{"formula": "LaIrCoSi2", "sg": "I-4m2", "case": "Ni substitutional on Co, site fraction 1/5", "xc": "hybrid DFT (HSE06)", "DOS near E_F (about ±0.4 eV) [states/eV per atom]": 0.287}
{"formula": "Ta3Cr8Ga", "sg": "P3m1", "xc": "vdW-DF3-opt2", "DOS near E_F (about ±0.4 eV) [states/eV per atom]": 0.835}
{"formula": "TiRhCu4", "sg": "F-43m", "case": "neutral Rh vacancy, 24-atom cell", "xc": "DFT (PBEsol)", "DOS near E_F (about ±0.4 eV) [states/eV per atom]": 0.618}
{"formula": "BaSrIr2O6", "sg": "P3m1", "xc": "vdW-DF-cx", "DOS near E_F (about ±0.4 eV) [states/eV per atom]": 0.455}
{"formula": "Pt2CuGa", "sg": "P4/mmm", "case": "Au substitutional on Pt, doped with 6.25% gold", "xc": "hybrid DFT (HSE06)", "DOS near E_F (about ±0.4 eV) [states/eV per atom]": 0.176}
{"formula": "SrLaRu2Ge2", "sg": "P4mm", "case": "neutral Sr vacancy, supercell size: 24 atoms", "xc": "DFT-LDA", "DOS near E_F (about ±0.4 eV) [states/eV per atom]": 0.566}
{"formula": "Mg6ZnAl", "sg": "P-6m2", "case": "Hg substituting for Al, 1 in 6", "xc": "optPBE-vdW", "DOS near E_F (about ±0.4 eV) [states/eV per atom]": 0.365}
{"formula": "ZrTiSn", "sg": "P31m", "xc": "MVS", "DOS near E_F (about ±0.4 eV) [states/eV per atom]": 0.623}
{"formula": "Ti2Pt3S5Se5", "sg": "P3m1", "xc": "optB88-vdW", "DOS near E_F (about ±0.4 eV) [states/eV per atom]": 0.272}
{"formula": "PtPdCu6", "sg": "P4/mmm", "xc": "BEEF-vdW", "DOS near E_F (about ±0.4 eV) [states/eV per atom]": 0.387}
{"formula": "NbW4S10", "sg": "Cm", "case": "neutral S vacancy (site 6 of 10), supercell size: 30 atoms", "xc": "r2SCAN+D3(BJ)+SOC", "DOS near E_F (about ±0.4 eV) [states/eV per atom]": 0.241}
{"formula": "FePtMn2Ni4", "sg": "Amm2", "xc": "DFT (r2SCAN)", "DOS near E_F (about ±0.4 eV) [states/eV per atom]": 0.582, "spin polarization near E_F [%]": -41.40, "maximum atom-resolved spin moment [μ_B]": 3.670}
{"formula": "TaW3S2Se6", "sg": "Pmm2", "case": "neutral Se vacancy (site 1 of 3), supercell size: 24 atoms", "xc": "vdW-DF2", "DOS near E_F (about ±0.4 eV) [states/eV per atom]": 0.396}
{"formula": "SrPdAuSn2", "sg": "Cmme", "case": "Sb substituting for Sn (4-fold site), 1 in 12", "xc": "hybrid DFT (HSE06)", "DOS near E_F (about ±0.4 eV) [states/eV per atom]": 0.355}
{"formula": "GdTiO3", "sg": "Pnma", "xc": "r2SCAN+SOC", "DOS near E_F (about ±0.4 eV) [states/eV per atom]": 0.446, "maximum atom-resolved spin moment [μ_B]": 6.759, "largest single-atom μ_orb (magnitude) [μ_B]": 0.014}
{"formula": "VTa3NbC5", "sg": "R3m", "xc": "DFT (r2SCAN)", "DOS near E_F (about ±0.4 eV) [states/eV per atom]": 0.370}
{"formula": "AgInBi", "sg": "F-43m", "xc": "optB88-vdW", "DOS near E_F (about ±0.4 eV) [states/eV per atom]": 0.566}
{"formula": "ScWCr4", "sg": "F-43m", "case": "neutral Cr vacancy, supercell size: 24 atoms", "xc": "DFT (r2SCAN)", "DOS near E_F (about ±0.4 eV) [states/eV per atom]": 0.762}
{"formula": "NbMoSn2S8", "sg": "Pmm2", "xc": "r2SCAN+rVV10", "DOS near E_F (about ±0.4 eV) [states/eV per atom]": 0.381}
{"formula": "LaCo3Ga2", "sg": "P6/mmm", "case": "In substituting for Ga, 1 in 12", "xc": "r2SCAN+rVV10", "DOS near E_F (about ±0.4 eV) [states/eV per atom]": 0.717, "spin polarization near E_F [%]": -39.62, "total magnetization of the cell [μ_B]": 17.58, "maximum atom-resolved spin moment [μ_B]": 1.739}
{"formula": "MgLa2YO", "sg": "P4/mmm", "case": "neutral Y-on-La antisite, 30-atom cell", "xc": "r2SCAN+SOC", "DOS near E_F (about ±0.4 eV) [states/eV per atom]": 0.800}
{"formula": "1T-CrTe2", "sg": "P-3m1", "xc": "rev-vdW-DF2", "DOS near E_F (about ±0.4 eV) [states/eV per atom]": 0.555, "spin polarization near E_F [%]": 48.69, "maximum atom-resolved spin moment [μ_B]": 2.676}
{"formula": "Heusler TiCo2Sn", "sg": "Fm-3m", "case": "Mo substituting for Ti, 12.5% Mo", "xc": "DFT (r2SCAN)", "DOS near E_F (about ±0.4 eV) [states/eV per atom]": 0.213, "spin polarization near E_F [%]": 93.50, "total magnetization of the cell [μ_B]": 18, "maximum atom-resolved spin moment [μ_B]": 1.283}
{"formula": "Si7C5Ge2", "sg": "I-4m2", "xc": "v2-sregTM", "DOS near E_F (about ±0.4 eV) [states/eV per atom]": 0.183}
{"formula": "CaNb2Ir2", "sg": "I4/mmm", "case": "neutral Ir vacancy, 25-atom cell", "xc": "DFT (r2SCAN)", "DOS near E_F (about ±0.4 eV) [states/eV per atom]": 0.572}
{"formula": "HfAuAl", "sg": "P31m", "case": "neutral Al antisite on the Hf site, supercell size: 27 atoms", "xc": "DFT (r2SCAN)", "DOS near E_F (about ±0.4 eV) [states/eV per atom]": 0.318}
{"formula": "Sc4AgGa2Al", "sg": "R-3m", "case": "neutral Ag vacancy, supercell size: 32 atoms", "xc": "DFT (r2SCAN)", "DOS near E_F (about ±0.4 eV) [states/eV per atom]": 0.673}
{"formula": "In4Al2N3P3", "sg": "Cm", "case": "neutral N vacancy (2-fold site), supercell size: 36 atoms", "xc": "DFT (PBEsol)", "DOS near E_F (about ±0.4 eV) [states/eV per atom]": 0.175}
{"formula": "Mg2TaAlB8", "sg": "P6/mmm", "case": "neutral Al vacancy, supercell size: 48 atoms", "xc": "DFT-LDA", "DOS near E_F (about ±0.4 eV) [states/eV per atom]": 0.204}
{"formula": "Hf2Ir6B", "sg": "Fm-3m", "xc": "DFT (PBEsol)", "DOS near E_F (about ±0.4 eV) [states/eV per atom]": 0.364}
{"formula": "Pt7Cu", "sg": "Fm-3m", "case": "Sb substituting for Cu, 1 in 4", "xc": "DFT (r2SCAN)", "remark": "doubtful", "DOS near E_F (about ±0.4 eV) [states/eV per atom]": 1.058}
{"formula": "Ta2GaC MAX phase", "xc": "DFT (r2SCAN)", "DOS near E_F (about ±0.4 eV) [states/eV per atom]": 0.325}